DFT results

1. SrMnTeO6 (P312), point defect V_O^0, supercell size: 27 atoms, reference: pure elements: DFT-LDA (remark: doubtful: it includes the strain energy of another functional's geometry) defect formation enthalpy ΔHf 3.44 eV
2. Ca5Ir3O12 (P-62m), point defect Mn_Ir, 1/6 substitution: r²SCAN+rVV10 spin polarization near EF 16.65 %, net spin magnetisation per cell 0.833 μB, largest atomic spin magnetic moment 2.711 μB
3. RuSnSe (P21/c): MS1 density of electronic states g(E) within roughly 0.4 eV on either side of the Fermi level 0.705 states/eV per atom
4. (1 1 0)-oriented Rb2MgCdF6 surface (Fm-3m), 6.0 Å thick film: HSE ionization energy 8.24 eV